Simulation summary

compound, symmetry, case, theory, remark, result
[TeO(HO₂)(OH)₄]⁻ + H₂O₂ = [TeO(HO₂)₂(OH)₃]⁻ + H₂O (aqueous), -, "ligand, in any protonation state: peroxide", r2SCAN-D4/SMD//B3LYP-D4 with no outer waters, "not checked against measurements, and ωB97M-V/SMD's mean absolute error on binding constants is 8.1 log units", log_10 K (25 °C) 1.1
pristine surface of amorphous InGaZnO₄, -, "Cl atom (in CH3AlCl; bonded to Al) of reacted AlMe2Cl (split into CH3AlCl (on O) and CH3 (on O)), areal coverage of 0.86 per square nanometer", PBEsol ΔSCF on r2SCAN+rVV10 geometries, "its lab check passed, but had no case like this; one small patch, and a learned potential made the glass; other products may be lower", "Cl 2p3/2 binding energy (referenced to the vacuum level of the adsorbate-free surface, calibrated to one measured line) 204.57 eV"
clean ruthenium (0001) surface, -, "reaction HfCp(NMe2)3 → C11H22HfN3* + H* (by C-H scission; HfCp(NMe2)3 = (cyclopentadienyl)tris(dimethylamido)hafnium) at a full inhibitor layer of methanethiol (bound by MeSH → CH3S* + ½ H2; 6.3 per nm²), less one molecule per cell,, lateral cell area 1.57 nm², under 10 Pa of gas", transition-state theory on optB88-vdW//r2SCAN+rVV10, "not checked against measurements; assumes that the H is carried off; the inhibitors move aside, over an unknown barrier; with estimated vibrations", "log10 of the net turnover frequency in s⁻¹ at 150 °C, neglecting competing reactions -5.0; log10 of the net turnover frequency in s⁻¹ at 250 °C, neglecting competing reactions -5.4; log10 of the net turnover frequency in s⁻¹ at 350 °C, neglecting competing reactions -5.6"
interstitial O near the interface of Si4O5N2 on Si(001), -, "0.5 Å into the Si from interface 2, bonded to 2 Si at charge 0", HSE06, one site in one model; shallow levels aren't counted, single stable charge state over the full range of EF in the Si gap 0.00 e
MnP-type MoAs, Pnma, "r2SCAN structure, axes b < a < c", LAK, -, Sharvin conductance per unit area through the (111) plane 0.392 ×10¹⁵ S/m²
CaSi, Cmcm, point defect Siᵢ, PBEsol + transition-state theory with r2SCAN vibrations, the same calculation in r2SCAN missed its lab check on diffusion in compounds; a lower path may exist, base-10 logarithm of the b-axis defect diffusivity in cm²/s at 300 °C -5.7
a-In–Ga–Zn–O with cation ratio In:Ga:Zn = 2:2:1, -, "O atom (bonded to 1 In, 1 Ga and 2 Zn; 3.70 Å from the defect) at interstitial H (charge -1; as a hydroxyl; nearest metals Zn at 2.4 Å, In at 2.7 Å, In at 2.8 Å, Ga at 2.9 Å and In at 3.1 Å)", LAK on r2SCAN geometries, "such values missed their lab check; a learned potential made the glass; metals trap two of the electrons, and in HSE06 such forms are almost never as stable as charge +1", ¹⁷O quadrupole coupling C_Q (eQV_zz/h) 3.59 MHz
the reaction MoCl* → Mo* + Cl* on Mo(321) precovered with 16.2 Si per nm², -, 1.11 nm² cell, optB88-vdW//rev-vdW-DF2, the same calculation in rev-vdW-DF2 missed its lab check on clean surfaces' barriers; the surface itself rearranges, activation energy from the adsorbed reactant 0.56 eV; ΔETS relative to the clean surface (gas-phase reference for both) 0.90 eV
the reaction Rh(cod)(Cp)* → Rh(cyclo[CH2CH2CHCHCH2CHCHCH])(Cp)* + H* on Rh(211), -, "cod: 1,5-cyclooctadiene", RPBE//rev-vdW-DF2, "the reactant is unbound in this method, so this means little", activation energy from the adsorbed reactant 0.53 eV
non-polar orthorhombic (Pbcn) HfO2 with Lu on 3.12% of the cation sites and Ta on 3.12% of the cation sites, -, "stress-free, one quasi-random Hf30LuTaO64 cell", r2SCAN, not checked against measurements, relative energy with respect to the ferroelectric Pca2_1 phase 17.1 meV per formula unit
an isolated pair of neutral Cl and Pb atoms, -, "lowest electronic state found, head-on collision, by centre-of-mass energy", scalar-relativistic MP2, not checked against measurements, minimum interatomic separation R_min in a collision at 300 eV 0.867 angstrom; minimum interatomic separation R_min in a collision at 1000 eV 0.625 angstrom; minimum interatomic separation R_min in a collision at 3000 eV 0.4356 angstrom
gas-phase reaction CH3C(O)OH + cyclo[CH2SiH2CH2SiH2] → CH3SiH2CH2SiH2OC(CH3)O, -, second reactant: a molecular model of a carbosilane ring of two Si; surface modeled: a low-k organosilicate, transition-state theory with Eckart tunneling on CCSD(T)//ωB97X-D3(BJ), not checked against measurements, "log10 k at 100 °C (high-pressure limit, k in cm³ molecule⁻¹ s⁻¹) -29.9; log10 k at 200 °C (high-pressure limit, k in cm³ molecule⁻¹ s⁻¹) -26.9; log10 k at 300 °C (high-pressure limit, k in cm³ molecule⁻¹ s⁻¹) -24.9; log10 k at 400 °C (high-pressure limit, k in cm³ molecule⁻¹ s⁻¹) -23.4"
gas-phase reaction Al(EtCp)Cl2 → Al(EtCp)Cl + Cl, -, -, a collision-limit estimate on ωB97M(2)//PBE0-D3(BJ) with Lindemann falloff, not checked against measurements, upper-limit log10 k (k in s⁻¹) at 300 °C with 100 Pa of N₂ as bath gas -26.0
r-TiO₂ (rutile phase), -, "(111) thin film at an equibiaxial strain of +1%, C2/c phase, axes of the rutile prototype with a ≤ b", PBEsol on r2SCAN+rVV10 geometries, this method missed its lab check; its symmetry isn't settled, ε∞ along a 7.24; optical dielectric constant along the b axis 7.24; high-frequency dielectric constant along c 8.82
"bare NiSi(010), in the setting Pnma, whose b is the shortest axis", -, "Si atom (bonded to 3 H and Cl, and to Si of the surface) of intact adsorbed SiH3Cl, coverage 0.89 per nm²", r2SCAN ΔSCF on r2SCAN+rVV10 geometries, "not checked against measurements; the thin slab distorts; the surface is metastable, as it has a lower form; partly dissociated, with a bond stretched by over 18%; at best metastable, as a reacted form is lower", "ΔEB(Si 2p3/2) relative to Si bound to 3 H and Cl in gaseous SiH₃Cl, after adding the work function Φ of the adsorbate-free surface -3.17 eV; initial-state part of the Si 2p3/2 shift (relative to Si bonded to 3 H and Cl in gaseous SiH3Cl, after adding the adsorbate-free surface's work function) 0.50 eV; final-state (screening) part of the Si 2p3/2 shift (relative to Si bonded to 3 H and Cl in gaseous SiH3Cl, after adding the adsorbate-free surface's work function) -3.67 eV"
shorted MIM capacitor with W(110) electrodes and a tetragonal (P42/nmc) ZrO₂(100) dielectric, -, "8 cation planes thick, clamped to the polar phase's lattice, pseudocubic indices, fourfold axis in the plane along the polar phase's long axis, bcc W strained to fit the film, abrupt single-domain model", PBEsol on r2SCAN+rVV10 geometries, not checked against measurements, abs(Ez) in the film 0.4 MV/cm